Calculated properties

compound & case & method & out-of-plane strain normal to (0001) [%] \\
\hline
D019 Fe₃Sn & -1.2% biaxial strain in the (0001) plane & r2SCAN & 0.667 \\